First-principles data

[LAK on r2SCAN geometries] AlSb (F-43m) with S on 6.25% of the Sb sites (1.1×10²¹ cm⁻³), periodic array of neutral dopants, at the undoped r2SCAN+rVV10 lattice, no spin-orbit coupling (remark: not checked against measurements; its carriers are neither clearly free nor bound): v_doped/v_undoped (conduction band velocity, supercell folding corrected, at the filling level for one electron per dopant) = 0.89, Bloch spectral weight of the unfolded CB where EF would lie if each dopant donated one electron = 58 %, fraction of conduction-band weight on sulfur at the level one electron per dopant would fill to = 7.6 %, projected weight of the undoped conduction band on the atom to be replaced, at the level one electron per dopant would reach = 3.5 %
[RPBE//r2SCAN+rVV10] InP(110) + 16.3 O/nm² (adsorbed on the bare surface), removal of one surface atom as PO(g), 1.47 nm² cell (remark: not checked against measurements; a rebuilt layer, which a real surface needn't reach; an upper bound): energy cost of removal at the easiest site found, with any ligands abstracted from the surface = 4.42 eV
[ωB97M-V/SMD//B3LYP-D4] intermediate for Ta-O bond breaking in aqueous HF etching of Ta2O5 (cluster model TaO(OH)2-OTaO(OH)2), 2 further explicit waters, etchant at 1 mol/L, a path on which the metal first binds the new group; at this point: with the bond whole and a new group other than water on the metal: Ta-O WBO (bond to leaving group) = 0.91, IAO charge on the central Ta atom = 2.02 e, IAO charge on the leaving O = -0.82 e, Wiberg bond index (WBI) for the new Ta-F bond = 0.63
[r²SCAN] am-Ga2O3, O atom (bonded to 3 Ga at 1.84 to 2.04 Å) (the higher in coupling of 2 such), defect-free, quenched sample 7 (remark: such values missed their lab check; a learned potential made the glass): ¹⁷O quadrupolar coupling constant C_Q = 6.83 MHz, EFG asymmetry parameter η = 0.28
[harmonic transition-state theory on r2SCAN+rVV10//rev-vdW-DF2] the reaction SiH2(CH3)2* → SiH2CH3* + CH3* on W(110) (remark: the same calculation in rev-vdW-DF2 missed its lab check on barriers; it probably has a faster way to split): base-10 logarithm of the forward reaction rate constant in s⁻¹ at 200 °C = 8.5, base-10 logarithm of the forward reaction rate constant in s⁻¹ at 300 °C = 9.3, base-10 logarithm of the forward reaction rate constant in s⁻¹ at 400 °C = 9.9, log10 of the reverse reaction rate per site in s⁻¹ at unit coverages and 300 °C = 2.6, base-10 logarithm of the reactive sticking coefficient at 300 °C = 0.0
[LAK on r2SCAN geometries] InGaZnO4 (R3m) with H on 1% of the O sites (4.9×10²⁰ cm⁻³), crystal with Ga and Zn in separate layers, periodic array of neutral dopants, site beside 1 Ga and 3 Zn, at the undoped r2SCAN lattice, no spin-orbit coupling (remark: the same calculation in HSE06 missed its lab check): optical effective mass for E ∥ c (pure host, rigid bands, equal electron count) = 0.361 m₀, in-plane (⊥ c) electron optical mass for the rigid-band host at equal carrier concentration = 0.358 m₀
[GGA-PBEsol] Ruddlesden-Popper Ca5Sn4O13, stress-free, space group Cmc21, the ideal Ruddlesden-Popper cell's axes a ≤ b, single domain at 0 K and fixed strain (remark: not checked against measurements): static εr (E ∥ a) = 15.0, b-axis static dielectric constant = 15.0, total (ionic + electronic) dielectric constant in the c direction = 18.6
[optB88-vdW on rev-vdW-DF2 geometries] pristine (0001) facet of Ti, ordered monolayer of the carboxylic acid C7H6O2 (R-COOH → RCOO* + ½ H2, R = phenyl) (remark: not checked against measurements; r2SCAN+rVV10's magnetism here may be an artefact; a small difference, which magnifies errors; at one density or more, a carboxylate has bent over, and binds through its carbon too; at one density or more, without spin, though the layer may be magnetic): reaction energy per additional molecule as coverage goes from 3.37 to 3.85 nm⁻² (negative if favourable) = -4.9 eV, reaction energy per additional molecule as coverage goes from 3.85 to 4.49 nm⁻² (negative if favourable) = -6.0 eV
[one-shot HSE06 on r2SCAN+rVV10 orbitals and geometries] vacuum-separated HfO2 (110) slab containing 6 cation planes and constructed from the tetragonal structure (space group P42/nmc), indexed on a 3.6 × 3.6 × 5.2 Å cell, with 1 NH3 taken up on each face per 26 Å² cell (remark: not checked against measurements; it may have no barrier to the lower form; the bare film was held to its symmetry; sensitive to the arrangement of H; only metastable): change in ionization potential relative to the bare film (from the bulk VBM, averaged over both surfaces) = -1.56 eV
[HSE] N dangling bond back-bonded to two Si with F added, near the interface of Si3N4 with the polar faces of Al0.25Ga0.75N, 4.6 Å into the amorphous Si3N4 from interface 2, the N face, (000-1), of Al0.25Ga0.75N against Si3N4 (remark: one site in one model; the site was built around H, so may be tight; a lower structure may be missing; a nearby site is lower; a lower state of another sort isn't counted; not checked against measurements): passivation reaction energy Er (products minus reactants) using F2 molecules as the reference, with the Fermi level halfway between the Al0.25Ga0.75N band edges = -1.35 eV, ΔE_pass for HF → 1/2 H2 passivation (exothermic < 0), EF at midgap of Al0.25Ga0.75N = 1.55 eV
[TASK on r2SCAN geometries] anatase TiO2 (I41/amd) with F on 1.56% of the O sites (9.1×10²⁰ cm⁻³), periodic array of neutral dopants, at the undoped r2SCAN lattice, no spin-orbit coupling (remark: the same calculation in HSE06 missed its lab check): calculated carrier-induced bandgap shift at matched electron density (undoped host, uniform neutralising background) = 0.050 eV, electron optical effective mass (undoped host, same electron concentration, jellium background) = 0.910 m₀, unscreened plasma energy ħω_p of the undoped host at the same electron density in jellium = 1.18 eV
[r2SCAN on HSE06 geometries] quartz (silicon dioxide) in P3221, #154, Al–Na complex (Al_Si–Na_i), charge -1, spin 1/2, about C1 symmetry, nucleus: O with 2 Si at 1.59 to 1.71 Å, 1.71 Å from the atom with the most spin (remark: this charge is never the stable one; in a test radical the isotropic part was over 25% off the all-electron value): Fermi contact hyperfine coupling a_iso of ¹⁷O = -151 MHz, electron–nuclear dipolar coupling constant T for ¹⁷O (A∥ = A_iso + 2T) = -14.9 MHz
[r2SCAN+rVV10 on r2SCAN geometries] pristine molybdenum (110) surface, one impact of a neutral 50 eV Ar atom, incident at 55° from the normal, on a line that passes 1.26 Å from Mo at the top and 1.00 Å from Mo at the top, slab at 0 K, at the moment of the greatest force on the projectile (remark: not checked against measurements; one trajectory, not a mean): potential energy relative to the slab at rest and the projectile at infinity = 18.68 eV
[r²SCAN] nickel at the coincidence-lattice interface of iridium (111) with the (0001) face of β-phase Si3N4, one solute atom per 1.60 nm², matched at 25:3 surface cells, rotated by 30°, Si3N4 strained by 3.2% and 3.2% (remark: not checked against measurements; an idealized interface, with no sites tried inside the Si3N4): solute binding energy at the most stable site relative to a substitutional site in bulk Ir, negative if bound = -0.53 eV
[r2SCAN+rVV10] bare m-ZrO2(-111), reaction AlMe2(OiPr) → AlMe(OiPr)* + Me* (dissociative adsorption), 1.33 nm² cell (remark: charges from the smooth valence density): transition-state Bader charge of the reacting zirconium atom = 2.64 e, transition-state Bader charge of the reacting oxygen atom = -1.42 e, transition-state Bader charge of the reacting aluminum atom = 2.41 e, transition-state Bader charge of the reacting carbon atom = -0.62 e
[r2SCAN+rVV10] iPrOH adsorbed on Si(100)-(2×1), with one F on each dimer atom, coverage 0.85 per nm², intact: Bader charge on the adsorbate (net, positive for electron loss) = 0.06 e, change in vacuum level on adsorption = -0.82 eV
[ωB97M-V/SMD//B3LYP-D4] second transition state in the aqueous cleavage of the Si-O bond of Si(OH)3-OTi(OH)3 (a cluster model of a silicate of Ti) by water (helped by H3PO4), 3 further explicit waters, etchant at 1 mol/L, associative path; at this point: Si-O breaks: Si-O WBO (bond to leaving group) = 0.23, IAO charge on the central Si atom = 1.89 e, IAO charge on the leaving O = -0.69 e
[r2SCAN+rVV10] hydroxylated hexagonal La2O3(0001) at a coverage of 10.0 OH per nm², reaction O-H* + ZrCp(NMe2)3 → O-Zr(C5H5)(NMe2)2* + HNMe2 (first ligand exchange), 1.20 nm² cell (remark: this method missed its lab check on barriers; the path ends above the lowest product, and the step's own rise may be far lower): overall reaction barrier, maximum energy rise from any state to a subsequent state, including product desorption = 0.54 eV
[r2SCAN+rVV10] clean In0.5Ga0.5As(110), C atom (bonded to 2 O and C) of intact adsorbed acetic acid, coverage 0.69 per nm² (remark: the alloy is an ordered stand-in): shortest C-O bond distance = 1.24 Å, maximum bond distance r_max(C–O) = 1.31 Å, length of the C–C bond = 1.48 Å, height above the topmost non-hydrogen atom of the adsorbate-free surface = 1.9 Å
[r²SCAN] amorphous indium zinc oxide with an atomic In:Zn ratio of 2:1, O atom (bonded to 1 In and 3 Zn; to 2 In and 3 Zn without the defect; 3.71 Å from the defect) at interstitial H (charge -1; as H on metal; nearest metals In at 1.8 Å, Zn at 2.2 Å, Zn at 2.5 Å, In at 2.7 Å and In at 3.0 Å) (remark: not checked against measurements; a learned potential made the glass; usually not the lowest form at this charge; includes a lasting rearrangement of the glass; without the cell's charged background, about 0.2 eV higher per unit of positive charge; with the core hole its sign may differ): initial-state O 1s core-level binding energy shift relative to the O average in the defect-free film = -0.06 eV, change in the atom's initial-state O 1s binding energy on introducing the defect = 0.05 eV
[r²SCAN] amorphous In-Ga-Zn-O (In:Ga:Zn = 1:2:1), Zn atom (bonded to 5 O; 3.99 Å from the defect) at interstitial H (charge +1; as a hydroxyl; nearest metals Ga at 2.5 Å, Ga at 2.5 Å, Zn at 2.9 Å, In at 3.0 Å and In at 4.0 Å) (remark: such values missed their lab check; a learned potential made the glass; includes a lasting rearrangement of the glass): ⁶⁷Zn quadrupole coupling C_Q (eQV_zz/h) = 15.0 MHz, EFG asymmetry parameter η = 0.56
[harmonic transition-state theory on rev-vdW-DF2] decomposition of SiClCH3* into SiCH3* and Cl* over Ni/Si-terminated NiSi(010) (lattice constants ordered b < a < c) (remark: this method missed its lab check on barriers; the surface itself rearranges; the barrier may be too low, as DFT didn't follow the whole path): base-10 logarithm of the forward reaction rate constant in s⁻¹ at 200 °C = 8.3, base-10 logarithm of the forward reaction rate constant in s⁻¹ at 300 °C = 9.0, base-10 logarithm of the forward reaction rate constant in s⁻¹ at 400 °C = 9.5, log10 of the reverse reaction rate per site in s⁻¹ at unit coverages and 300 °C = 6.1
[r2SCAN+rVV10//rev-vdW-DF2] Si3H8 adsorbate on delta-Ni2Si(100) indexed with b < a < c, Ni termination, precovered with Cl at 5.7 nm⁻², 1.05 nm² cell (remark: the same calculation in rev-vdW-DF2 missed its lab check on clean surfaces; an adsorbed state may be short-lived; it may split as it lands): binding energy to the surface (negative if bound) = -1.85 eV
[HSE] 4H-silicon carbide, Ta interstitial (Ta_i), 4H polytype, charge +2, spin 1/2, about Cs symmetry, nucleus: Ta with 6 C at 2.03 to 2.50 Å and 5 Si at 2.26 to 2.51 Å, part of the defect and with the most spin (remark: transition-metal guests' couplings missed their lab check; much of the isotropic part may be the PAW potential's error; the PAW potential made test molecules' isotropic parts too large; the orbital term is left out, and may be large; the isotropic part lacks core polarization; in a test radical the isotropic part was over 25% off the all-electron value): ¹⁸¹Ta isotropic hyperfine constant a = -175 MHz